Computed values

We ran GGA-PBE on NaSn2IrS6 (C2/m) and found that its formation energy is -0.6 eV per atom.

We ran r2SCAN+rVV10 on KTl2HgI5 (Cmc21) and found that its calculated least direct gap is 2.38 eV.

When monoclinic Fe2O4H (C2/m) is calculated with r2SCAN+U, the density is 4.63 g/cm³, the energy above competing phases is 116 meV/atom and the states at Fermi level is 0.21 per eV per atom.

We ran r2SCAN+U on NiU3O10 (P-1) and found that its spin polarisation of a current along its best direction is 0.0 %, its largest altermagnetic splitting is 0.00 eV and its mean altermagnetic splitting is 0.000 eV.

When Eu3S2F4 (I4/mmm) is calculated with r2SCAN meta-GGA, the shear modulus is 40 GPa and the Young's modulus is 105 GPa.

We ran GGA-PBE on HfZrNi (P42/mcm) and found that its volume is 18 Å³ per atom.

We ran GGA-PBE on ScZrBi (Pmmn) and found that its formation energy is -0.4 eV per atom.

When monoclinic W2GdLiO8 (P2/c) is calculated with r2SCAN+U, the volume is 12 Å³ per atom.

When rhombohedral Ba3Tl4Se5 (R-3m) is calculated with r2SCAN+rVV10, the calculated band gap is 1.8 eV.

When monoclinic KSbS3 (Pc) is calculated with r2SCAN+rVV10, the density is 2.99 g/cm³, the energy above competing phases is 121 meV/atom and the cohesive energy is 3.16 eV/atom.

We ran r2SCAN+rVV10 on triclinic Mo4Pr2O15 (P-1) (remark: 4f moments left out) and found that its net magnetic moment is 0.0 μB per atom.

When orthorhombic OsIrO4 (Pmmm) is calculated with GGA-PBEsol, the density is 11.74 g/cm³ and the states at Fermi level is 0.44 per eV per atom.